## bare Ru(0001) versus α-cristobalite SiO2(101) with 4.9 Si-H per nm², initial uptake of tricarbonyl(trimethylenemethane)ruthenium after the inhibitor (dimethylamino)trimethylsilane (100 Pa; a full layer wherever it stays), precursor partial pressure 10 Pa
transition-state theory on optB88-vdW//r²SCAN+rVV10 (no better than guessing on published processes) results
remark: r2SCAN+rVV10 missed its lab check on sticking probabilities; first steps on ideal surfaces, not a film's selectivity; this approach missed its lab check on selectivity; uptake on H-terminated cristobalite may be too high; uptake on Ru(0001) is rough
log10 of the uptake rate on Ru(0001) over that on H-terminated cristobalite (150 °C): 4.7
log10 of the uptake rate on Ru(0001) over that on H-terminated cristobalite (250 °C): 3.3
log10 of the uptake rate on Ru(0001) over that on H-terminated cristobalite (350 °C): 2.4